In₅As₃SO₂ in Pmm2 by PBEsol+D3(BJ) (remark: doubtful: it includes the strain energy of another functional's geometry) → mixing enthalpy with respect to Pmm2 In₅As₃S₃ and Pmm2 In₅As₃O₃ 20.58 meV/atom